First-principles data

formula	symmetry	system	theory	strain-induced change in total energy [meV/atom]	average in-plane normal stress (+ tensile, − compressive) [GPa]
AlVN2H	P-6m2	+2% biaxial strain in the (0001) plane	PET-OMat-S (machine-learned potential)	9.087	7.965